Calculations on TiAuAl in No. 107 with v2-sregTM yield a DOS within ~0.2 eV of EF of 0.535 states/eV per atom and a Fermi-surface average of vF of 4.061 10⁵ m/s.